Calculated properties

Q: What does RPBE//rev-vdW-DF2 give for CH2CHCHCHO* dissociation to CH2CHCHCO* + H* at the (211) surface of rhodium (remark: not checked against measurements)?
A: The reaction energy E_rxn, non-interacting separate adsorbates is 0.46 eV.

Q: What does r2SCAN+rVV10 give for the reaction CH(CH3)2* → H* + C3H6(g) (β-hydride elimination; the group's β H atom goes to a surface Si atom that is two bonds from its site) at the two atoms of one dimer (Si-CH(CH3)2 and Si-H) on otherwise uncovered silicon (001) surface with 2×1 periodicity (2.36 nm² cell) (remark: not checked against measurements; a state with two lone dangling bonds may have a lower, spin-polarized form)?
A: The ΔE to the non-interacting products (reaction energy) is 1.79 eV, the ΔE_rxn (adsorbed products, before desorption) is 1.04 eV and the E_des (product) is 0.75 eV.

Q: What does RPBE//rev-vdW-DF2 give for the reaction AlH2(hfac)* → AlH2* + hfac* on Ru(0001) (hfac: hexafluoroacetylacetonate) (remark: this method puts whole depositions too far uphill)?
A: The reaction energy E_rxn, non-interacting separate adsorbates is 0.81 eV.

Q: What does r2SCAN+rVV10//rev-vdW-DF2 give for CHCHCHCH(CH)O* + O* -> CHCHCHCH(C)O* + OH* on Mo (111) (remark: not checked against measurements)?
A: The reaction energy E_rxn, non-interacting separate adsorbates is -0.08 eV.

Q: What does r2SCAN+rVV10//rev-vdW-DF2 give for the reaction Rh(Cp)* + H* → Rh* + CpH* on Al/Rh-terminated RhAl(110) (remark: this method puts whole depositions too far uphill)?
A: The reaction energy E_rxn, non-interacting separate adsorbates is 0.84 eV.

Task: estimate the rev-vdW-DF2 result for the reaction WOF4* + SiI3* → WOF3* + SiFI3* on Si-terminated tetragonal WSi2(112) (remark: this method puts whole depositions too far uphill).
Answer: reaction energy E_rxn, non-interacting separate adsorbates -0.96 eV

Q: What does RPBE//rev-vdW-DF2 give for the surface reaction AlH3Cl* + TaCl4* ⟶ TaHCl4* + AlH2Cl* on the Al-terminated Al3Ta(110) slab (remark: this method puts whole depositions too far uphill; the program warned about an electronic state)?
A: The reaction energy E_rxn, non-interacting separate adsorbates is 0.05 eV.

Task: estimate the r2SCAN+rVV10//rev-vdW-DF2 result for the reaction N(CH3)2* + N2H4* → HN(CH3)2* + NH2NH* on Mo/N-terminated β-Mo2N(001) (remark: not checked against measurements).
Answer: reaction energy E_rxn, non-interacting separate adsorbates -0.60 eV

Q: What does HSE06-D3(BJ)//r2SCAN+rVV10 give for the reaction O-H* + O-HfI3* → (O)2HfI2* + HI (later ligand exchange; following O-H* + HfI4 → O-HfI3* + HI; the grafted Hf is bonded to one O and one OH of the surface) on amorphous SiO2 with 4.1 OH per nm² (1.45 nm² cell) (remark: not checked against measurements; one patch of a glass that a learned potential made)?
A: The ΔE to the non-interacting products (reaction energy) is 0.77 eV, the reaction energy to the separated products at the best site found is 0.64 eV, the ΔE_rxn (adsorbed products, before desorption) is 0.24 eV and the E_des (product) is 0.53 eV.

Q: What does rev-vdW-DF2 give for the reaction CH3CH* → CH3C* + H* on Ni(111) (remark: not checked against measurements)?
A: The reaction energy E_rxn, non-interacting separate adsorbates is -0.63 eV.

Q: What does optB88-vdW//rev-vdW-DF2 give for the MoSi2(10-11) surface reaction SiBrCl* → SiCl* + Br* (hexagonal crystal structure, Si-terminated slab) (remark: not checked against measurements; the surface itself rearranges)?
A: The reaction energy E_rxn, non-interacting separate adsorbates is -0.43 eV.

Q: What does rev-vdW-DF2 on r2SCAN+rVV10 geometries give for the reaction Hf-O + HBr → Hf-Br + H-O of one molecule with one Hf-O bond in HfO2 (amorphous) (at one 2.17 Å bond picked for a low transition state, with the attacked Hf bonded to 7 O, and the leaving O to 4 Hf at angles of 101°, 106° and 130° to the bond) (remark: the same calculation in r2SCAN+rVV10 missed its lab check on reaction energies; a learned potential made the glass; other bonds change too; the search is unsure in glasses with a metal; the molecule splits at another bond first; the attacked bond doesn't fully break)?
A: The Δ_rE relative to the infinitely separated molecule and glass, negative if exoergic is 1.34 eV.

Q: What does r2SCAN+rVV10//rev-vdW-DF2 give for the reaction cyclo[CCHCHCHCH]* → CHCHCHCHC* on Ir(211) (remark: not checked against measurements)?
A: The reaction energy E_rxn, non-interacting separate adsorbates is -0.19 eV.

Task: estimate the rev-vdW-DF2 result for surface decomposition of CHNH2* to CNH2* + H* on the Si termination of CoSi2(111) (remark: not checked against measurements).
Answer: reaction energy E_rxn, non-interacting separate adsorbates 0.06 eV

Q: What does rev-vdW-DF2 give for the reaction Ta((CH3)3CN)(N(CH3)2)2(NH3)* → Ta((CH3)3CN)(HN(CH3)2)(N(CH3)2)(NH2)* on N-terminated ε-TaN(10-11) (remark: this method puts whole depositions too far uphill)?
A: The reaction energy E_rxn, non-interacting separate adsorbates is -0.29 eV.

Q: What does r2SCAN+rVV10 give for the reaction [CH3O3S]* + HfCp(NMe2)3 → NMe2* + [CH3O3S]Hf(C5H5)(NMe2)2 (HfCp(NMe2)3 = (cyclopentadienyl)tris(dimethylamido)hafnium) at a full inhibitor layer of methanesulfonic acid (bound by MeSO3H → CH3SO3* + ½ H2; 5.4 per nm²) on Cu (111), bare (1.48 nm² cell) (remark: not checked against measurements; a surface atom is drawn up, over an unknown barrier; the reference layer relaxed to a lower form)?
A: The ΔE_rxn (separated reactants → adsorbed products) is 0.25 eV and the reaction energy to the fully separated products, referenced to the separated reactants is 0.91 eV.

Task: estimate the rev-vdW-DF2//r2SCAN+rVV10 result for the reaction SiPh(OMe)3 → SiPh(OMe)2* + OMe* (SiPh(OMe)3 = trimethoxy(phenyl)silane) on W (110), bare (1.13 nm² cell) (remark: not checked against measurements).
Answer: ΔE_rxn (separated reactants → adsorbed products, surface annealed) -4.31 eV